{"compound": "TaNbAsP", "space_group": "Imm2, No. 44", "system": "(010) surface plane, 6.8 Å thick", "method": "PBEsol", "average DOS within approximately ±0.2 eV of the Fermi level [states/eV per atom]": 0.620}
{"compound": "silver (Ag)", "space_group": "R-3m, No. 166", "system": "(0001) surface plane, 21.0 Å thick", "method": "SCC-DFTB (tight binding)", "average DOS within approximately ±0.2 eV of the Fermi level [states/eV per atom]": 0.342}